In the lab, bulk Co (A1, Fm-3m) shows a band gap of 0 eV (metallic, no gap). Within WC, the (001) surface plane of fcc Co (15.8 Å film) is found to have a calculated energy band gap of 0.00 eV.
Within GGA-PBEsol, a film, in (001) orientation, of TiAu2 (about 13 Å thick, with Pd for the outermost Au) is found to have a DOS within ~0.2 eV of E_F of 0.870 states/eV per atom and a largest local magnetic moment (spin contribution) of 0.391 μB.
Within GGA-PBE, the (0001) surface plane of Sn in P6_3/mmc, No. 194 (15.3 Å film, hydrogen-capped) is found to have a centre-to-centre vertical distance between the film's highest and lowest atoms other than hydrogen of 12.35 Å and a smallest separation between two non-hydrogen atoms of 2.859 Å.
ordered Cd0.6Zn0.1Hg0.3Se0.2Te0.8 in C2, No. 5 was studied in GGA-PBE (remark: doubtful: it relaxed to a cell whose proportions differ from the given one's by over 8%), where its ΔE_f equals -0.39 eV/atom.
The (010) surface of Ga3Al2As4Sb in Imm2 (4.1 Å film) was studied in r²SCAN, where its ionization potential equals 5.18 eV.
InGa3As4 in Cm was studied in GGA-PBEsol, where its cell volume per atom equals 24.2 Å³ per atom.
The (010) surface plane of TiGeO4 in Cmmm, No. 65 (12.9 Å film) was studied in GGA-PBE, where its electron affinity χ equals 6.39 eV.
Within SevenNet-0 (machine-learned potential), the (0001) surface plane of ScCd3 in P6_3/mmc, No. 194 (9.8 Å film) is found to have a specific surface energy of 0.66 J m⁻².
Within MACE-MPA-0 (machine-learned potential), neutral Mo on the S site (Mo_S) (next to 3 Mo) in ordered Mo0.5W0.5S2 in P-6m2, No. 187 (under -1% of biaxial strain in the (0001) plane, 24-atom cell, from the pure elements) (remark: doubtful: it includes the strain energy of another functional's geometry) is found to have a formation energy of 4.19 eV.
half-Heusler IrMnSb in F-43m was studied in GGA-PBEsol, where its DOS within ~0.4 eV of E_F equals 0.466 states/eV per atom, its spin polarization near the Fermi level equals 45.55 % and its largest local magnetic moment (spin contribution) equals 3.224 μB.
A 2D sheet of LiCuHf2Se5 in Cmcm, No. 63 (2 layers) was studied in HSE06, where its ionization potential equals 5.17 eV.
Au substituting for Ni in Ni in Fm-3m (1 in 27) was studied in r²SCAN (remark: doubtful: it includes the strain energy of another functional's geometry), where its substitution energy equals 0.81 eV.
Within RPBE, a neutral vacancy on the K sublattice (V_K) in KBe2BO3F2 in R32, No. 155 (36-atom cell) is found to have a total magnetic moment per cell of 1.002 μB and a largest local magnetic moment (spin contribution) of 0.074 μB.
A sheet of TiZrNTe2 in R3m (3 layers) was studied in r²SCAN, where its DOS within ~0.2 eV of E_F equals 0.388 states/eV per atom.
Zn2NCl in P3m1, No. 156 (under +2% of biaxial strain in the (0001) plane (on the ordered crystal's own axes)) was studied in LDA, where its calculated gap between the highest occupied and lowest unoccupied levels equals 0.000 eV.
Within MACE-MPA-0 (machine-learned potential), a neutral Li interstitial in SnGe3Si2N8 in Imm2 (28-atom cell, from the pure elements) is found to have a formation energy of 1.61 eV.
Within HSEsol, Cd3SSeTe in P3m1, No. 156 is found to have a calculated largest gap near E_F of 0.590 eV and a calculated gap between the highest occupied and lowest unoccupied levels of 0.590 eV.
Within PET-OMat-S (machine-learned potential), a neutral vacancy on the N sublattice (V_N) (site 1 of 6) in In2Ga3AlN6 in P3m1, No. 156 (48-atom cell, from the pure elements) is found to have a formation energy of 2.13 eV.
The (100) surface plane of Ta5Nb in P2/m, No. 10 (8.5 Å film) was studied in GGA-PBE (remark: doubtful: it includes the strain energy of another functional's geometry), where its specific surface energy equals 2.74 J m⁻².
Within GGA-PBE, the (110) surface plane of ordered InP0.5As0.5 in I-42d, No. 122 (6.4 Å film) is found to have an ionization potential of 5.06 eV.
ordered NaCl0.6I0.4 in C2/m, No. 12 was studied in PET-OMat-S (machine-learned potential) (remark: without LO-TO splitting), where its highest-frequency Γ mode without LO–TO splitting equals 188 cm-1.
Within PBE+D3(BJ), BiSbSeTe2 in R3m, No. 160 is found to have a Hill-averaged shear modulus G_H of 24.52 GPa, a Young's modulus (Voigt–Reuss–Hill average) of 60.79 GPa, an elastic stiffness c11 of 82.74 GPa, an elastic stiffness c12 of 20.00 GPa, an elastic stiffness c13 of 26.28 GPa and an elastic stiffness c33 of 48.09 GPa.
Na2CuP in Cmcm, No. 63 was studied in GGA-PBEsol, where its calculated largest gap near E_F equals 0.583 eV and its calculated gap between the highest occupied and lowest unoccupied levels equals 0.583 eV.
Within GGA-PBEsol, ordered Ga0.5Al0.5N in Cm, No. 8 is found to have a unit-cell parameter a of 11.55 Å, a length of lattice vector b of 3.148 Å, a lattice constant c of 7.458 Å and a β (conventional cell) of 105.0 °.